Simulation summary

1. NiCuAl3 (P3m1), neutral Ni-site vacancy (VNi), 30 atoms per supercell, pure elements as reference: vdW-DF-C09 (remark: doubtful: it includes the strain energy of another functional's geometry) defect formation energy 2.13 eV
2. CuHgInTe3 (Cm), (0 1 0) facet, 8.9 Å thin film: HISS theoretical band gap 1.76 eV
3. V4SbSe8 (F-43m): PET-OMat-S (machine-learned potential) volume 21.8 Å³ per atom
4. LiMoS2 (P-1): r²SCAN lattice constant a 6.262 Å, lattice constant b 6.645 Å, lattice constant c 6.775 Å
5. hexagonal HfB2, Mo-for-Hf substitution (MoHf), 1 in every 8 substituted: r²SCAN+SOC density of states within about 0.4 eV of the Fermi level 0.155 states/eV per atom
6. Ti3Co2Cu3 (P-62m), (10-10) surface, 11.2 Å film: r²SCAN+rVV10 work function 4.00 eV
7. HfZr2N (R-3m), (11-20) facet, 9.6 Å thin film: HLE17 work function 3.26 eV
8. Ir2In5, (001) film, thickness: approx. 11 Å: r²SCAN work function 4.13 eV